Simulation summary

We ran DFT-LDA on tetragonal B<sub>2</sub>NP (P-4m2) and found that its average electron effective mass is 0.29 m_0.
When D022 NbPd3 (I4/mmm) (-1% biaxial strain in the (110) plane) is calculated with PET-OMat-S (machine-learned potential), the softest optical mode frequency at q = 0 (negative if unstable) is 149.0 cm⁻¹.
When cubic Sn<sub>3</sub>InO (Pm-3m) (+2% biaxial strain in the (001) plane, other dimensions held) is calculated with DFT (r2SCAN), the ⟨d<sub>NN</sub>⟩ is 2.661 Å, the minimum distance from Sn to its nearest neighbors is 2.433 Å and the longest Sn–neighbour distance in the first coordination sphere is 2.482 Å.
We ran rVV10 on trigonal Hf<sub>3</sub>TiSe<sub>5</sub>Te<sub>3</sub> (P3m1) and found that its cell volume per atom is 27 Å^3/atom.
When AlNbO4 (P2/c) (+2% biaxial strain in the (100) plane, other dimensions held) is calculated with hybrid DFT (HSE06), the calculated bandgap energy is 4.6 eV.
When ClF5 (Cmc21) is calculated with HSE06+D3(BJ), the cell volume per atom is 15 Å^3/atom.
We ran hybrid DFT (HSE06) on TaRu (Cmmm) and found that its density of states within about 0.4 eV of the Fermi energy is 0.597 states/eV per atom.
We ran SevenNet-0 (machine-learned potential) on PbSnO3 (Cmcm) and found that its softest optical mode frequency at q = 0 (negative if unstable) is 45.78 cm⁻¹.
We ran DFT (r2SCAN) on tetragonal Ti<sub>2</sub>InAlC (P4/mmm) and found that its cell volume per atom is 15 Å^3/atom.
When rhombohedral CO<sub>2</sub> (carbon dioxide) (R-3c) is calculated with B3LYP, the calculated bandgap energy is 8.7 eV.
When tetragonal ScKTe<sub>2</sub> (P-42<sub>1</sub>m) is calculated with DFT (PBEsol) (remark: doubtful), the average electronic part of the relative permittivity is 10.51 and the long-wavelength refractive index n<sub>∞</sub> averaged over polarisation directions is 3.241.
We ran DFT (PBEsol) on hexagonal TiNbAl (P6<sub>3</sub>/mmc) (+3.6% shear strain between [11-20] and [1-100]) and found that its density of states within about 0.2 eV of the Fermi energy is 0.473 states/eV per atom, its elastic strain energy is 5.173 meV per atom and its shear stress σ<sub>s</sub> is 2.823 GPa.